Computed values

Q: What does optB88-vdW//rev-vdW-DF2 give for the reaction Mo(N(CH3)2)4* + H* → Mo(N(CH3)2)3* + HN(CH3)2* on Mo(110) (remark: this method puts whole depositions too far uphill)?
A: The reaction energy (each species adsorbed separately) is -0.86 eV.

Q: What does RPBE//r²SCAN+rVV10 give for the reaction Hf(NMe2)4 → C8H23HfN4* + H* (by C-H scission; Hf(NMe2)4 = tetrakis(dimethylamido)hafnium) on Ru (0001), bare (1.01 nm² surface unit cell) (remark: not checked against measurements)?
A: The reaction energy (from the separated reactants to the adsorbed products) is 0.05 eV.